Formula, Space group, Case, Method, Result, experimental value
ZrMoN2, P-6m2, "+3% biaxial strain in the (0001) plane, other dimensions held", DFT (PBEsol), mean distance to the nearest neighbour 2.230 Å; shortest distance from Zr to its first shell of neighbours 2.368 Å; longest distance from Zr to its first shell of neighbours 2.368 Å, -
stishovite (silicon dioxide), -, -, DFT (PBE), elastic constant C33 691.4 GPa; elastic constant C44 229.0 GPa, "C33 776 GPa (stishovite (rutile structure), 298 K), C44 252 GPa (stishovite (rutile structure), 298 K)"